First-principles data

Al3GaSbAs3 [Amm2] was studied in PET-OMat-S (machine-learned potential), where its volume per atom equals 25.3 Å³ per atom.
A neutral N interstitial in Zr3Si3N8 [R3] (28-atom cell) was studied in DFT (PBEsol) (remark: doubtful), where its cell spin magnetic moment equals 0.180 Bohr magnetons and its highest spin magnetic moment among all atomic sites equals 0.012 Bohr magnetons.
The (11-20) surface of Li2SnN2 [P-3m1] (4.9 Å film) was studied in PBE+D3(BJ) (remark: doubtful: it includes the strain energy of another functional's geometry), where its specific surface energy equals 1.95 J m⁻².
A neutral As antisite on the Bi site (AsBi) in InGaAsBi [R3m] (supercell of 28 atoms) was studied in DFT (PBE), where its mean outward NN displacement Δr around the defect equals -0.193 Å and its maximum displacement of a host atom from its unrelaxed position equals 0.196 Å.
Within r2SCAN meta-GGA, the (010) surface of RuTiO4 [Cmmm] (film thickness 9.9 Å) is found to have a WF of 5.90 eV.
Within DFT (PBE), the (11-20) surface of NiAs-type platinum monobismuthide (film thickness 6.5 Å) is found to have a theoretical band gap E_g of 0.00 eV. In experiments on bulk PtBi (B8_1, P63/mmc), the band gap is 0 eV (a metal, no gap).
A neutral vacant Se site (VSe) (site 1 of 4) in W3NbSe8 [Pmm2] (24-atom cell, chemical potentials of the pure elements) was studied in PBE+D3(BJ), where its formation enthalpy equals 3.40 eV.
The (111) surface of lanthanum hexaboride (LaB6) [Pm-3m] (film thickness 7.2 Å) was studied in RPBE+D3 (remark: doubtful: it includes the strain energy of another functional's geometry), where its specific surface energy equals 1.87 J m⁻².
The (100) surface of ε-dititanium nitride (film thickness 19.8 Å) was studied in PBE+rVV10L (remark: doubtful: it includes the strain energy of another functional's geometry), where its specific surface energy equals 3.10 J m⁻².
gadolinium orthogallate (GdGaO3) [R3c] was studied in DFT-LDA, where its volume per atom equals 10.9 Å³ per atom.
Within DFT (PBEsol), the (110) surface of γ-CuTi-type AgTi (film thickness 6.1 Å) is found to have a nearest-neighbor distance averaged over all atoms of 2.768 Å, an extent of the slab's atomic coordinates along the surface normal of 4.095 Å and a minimum interatomic distance of 2.712 Å.
A two-dimensional (2D) nanosheet of ZnPS3 [C2/m] (2-layer) was studied in rev-vdW-DF2, where its EA equals 3.91 eV.